Co8Al3Si5 in P1, triclinic by DFT-PBEsol → density of states within about 0.4 eV of the Fermi energy 0.633 states/eV per atom, spin polarisation of the electronic states near the Fermi level -25.12 %, max. atomic spin moment ms 0.387 μB, mixing energy relative to CoSi and CoAl in the P213 structure -29.59 meV/atom
Au5Al2 in P-1, triclinic, Sn_Al defect, substitution level 1/8 by DFT-r2SCAN → density of states within about 0.4 eV of the Fermi energy 0.249 states/eV per atom
Ta2Se, neutral V_Ta defect (14-fold site) in a sheet, 54 atoms/cell by DFT-r2SCAN → density of states within about 0.4 eV of the Fermi energy 0.540 states/eV per atom
Hf4Ti3CN6 in R3m by rev-vdW-DF2 → density of states within about 0.4 eV of the Fermi energy 0.341 states/eV per atom